Calculated properties

Formula	Space group	Case	Functional	Cell volume per atom [Å^3/atom]
SnZnS2	P-3m1	-	WC	20
URuB4	Cmmm	+2% uniaxial strain along [001]	DFT (r2SCAN)	10
WGe2	I4/mmm	under biaxial strain of +1.2% in the (001) plane	DFT (r2SCAN)	15
InGa2BSb4	R3m	2 GPa	PET-OMAD-S (machine-learned potential)	26
Mo3TaC2N2	R-3m	-	DFT (PBEsol)	10
BeSiSb2	Aem2	-	SevenNet-l3i5 (machine-learned potential)	25
Li2CdSi	F-43m	-	DFT (PBEsol)	16
LuBiC3N6	R3	under biaxial strain of -1% in the (0001) plane	hybrid DFT (HSE06)	16